diamond-cubic Ge, substitutional carbon
functional: HSE06
remark: this method missed its lab check
stable dopant charge state q (the only one): 0.00 e

wurtzite CdS in P63mc, Co on Cd's site
functional: HSE06
remark: this method missed its lab check
stable dopant charge state q (the only one): 0.00 e